Task: estimate the r2SCAN+U result for monoclinic CrF10Fr2H4 (No. 14).
Answer: net moment 0.12 μB per atom

Task: estimate the DFT (r2SCAN) result for monoclinic C3Co3Ta2V4 (No. 15).
Answer: net moment 0.18 μB per atom

Task: estimate the DFT (r2SCAN) result for tetragonal Cr4Nb5Ru (No. 123).
Answer: net moment 0.22 μB per atom

Q: What does r2SCAN+U give for trigonal O8Sr3Ti2V (No. 164)?
A: The net moment is 0.00 μB per atom.

Task: estimate the r2SCAN+U+rVV10 result for triclinic Cl6Cu2KSr (No. 2).
Answer: net moment 0.10 μB per atom

Q: What does DFT (r2SCAN) give for monoclinic Ga6Mn (No. 11)?
A: The net moment is 0.00 μB per atom.

Task: estimate the DFT (r2SCAN) result for orthorhombic Mn2PuS4 (No. 63).
Answer: net moment 2.00 μB per atom

Task: estimate the r2SCAN+U+rVV10 result for orthorhombic Br2Cl2NiRb2 (No. 65).
Answer: net moment 0.00 μB per atom